Computed values

Compound	Symmetry	Theory	Remark	Result
Cs2ZrBr3Cl3	P1	WC	doubtful: it includes the strain energy of another functional's geometry	formation enthalpy -1.93 eV/atom
ordered PdIn0.5Al0.5	#123	PBEsol	-	electronic density of states near the Fermi level (within about 0.2 eV) 0.327 states/eV per atom; Hill shear modulus 45.90 GPa; modulus of elasticity (Hill average) 124.8 GPa; elastic tensor component C11 189.5 GPa; elastic tensor component C12 132.5 GPa; elastic tensor component C13 125.3 GPa
NbTaVW	#216	PBEsol	-	minimum optical phonon frequency ω_min at the Γ point (imaginary modes negative) 146.9 cm-1; electron-phonon coupling strength λ 0.685; mean free path of electrons at room temperature 4.500 nm
Sc4HfZrN4	C2/m	HSE06	-	electronic density of states near the Fermi level (within about 0.4 eV) 0.371 states/eV per atom; Hill shear modulus 114.8 GPa; modulus of elasticity (Hill average) 280.7 GPa; frequency of the highest optical mode at Γ in the computed cell 540.4 cm-1; alloy formation enthalpy from the Immm parent compounds Sc2ZrN2 and Sc2HfN2 -1.413 meV atom⁻¹; polycrystalline Poisson's ratio ν (Hill average) 0.223